{"formula": "clean (110) surface of molybdenum", "case": "MoCl5 adsorbed on a full inhibitor layer of methanesulfonic acid (bound by MeSO3H → CH3SO3* + ½ H2; 5.9 per nm²), less one molecule per cell,, 1.54 nm² cell, gas at 10 Pa", "xc": "transition-state theory on r2SCAN+rVV10", "remark": "not checked against measurements; each molecule is taken to wait as the bound ion; the adsorbed precursor is ionized, so this holds only at about one per cell; the reference layer relaxed to a lower form; with estimated vibrations", "base-10 logarithm of the equilibrium fractional coverage of the intact adsorbate at 400 °C, without reactions": 0.0}
{"formula": "Ti-for-Al substitution at the metastable Σ5 (310)[001] STGB of θ-CuAl₂", "case": "substituting for Al 2.3 Å from the boundary plane, one solute atom per 0.91 nm²", "xc": "DFT (r2SCAN)", "remark": "not checked against measurements", "E_seg relative to a substitutional site in bulk CuAl₂ (negative if bound) [eV]": -0.79}
{"formula": "polar Pca2₁ phase of Hf₀.₂₅Zr₀.₇₅O₂ with 12.5 cat.% Y and compensating vacancies on 3.12% of O sites", "case": "stress-free, one quasi-random Zr21Hf7Y4O62 cell", "xc": "r2SCAN+rVV10", "remark": "not checked against measurements; a more distorted form of the stress-free polar phase is lower", "B_VRH [GPa]": 208, "arithmetic mean of the Voigt and Reuss shear moduli [GPa]": 87}
{"formula": "diamond-cubic Ge (Fd-3m) with 3.12% of its atoms replaced by Sb (1.4×10²¹ cm⁻³)", "case": "periodic array of neutral dopants, at the undoped r2SCAN lattice, no spin-orbit coupling, conduction band edge taken at L", "xc": "DFT (r2SCAN)", "remark": "not checked against measurements", "Ec(Γ) − E_CBM in the undoped host [eV]": -0.062, "Gamma-valley energy shift with respect to the CB edge due to doping [eV]": 0.033, "conduction valley offset ΔEΔ from the band edge at k/kX = 0.81 in the undoped crystal [eV]": 0.346, "doped-minus-undoped energy of the conduction valley at fraction 0.81 along Γ–X, each referenced to its own band edge [eV]": -0.034}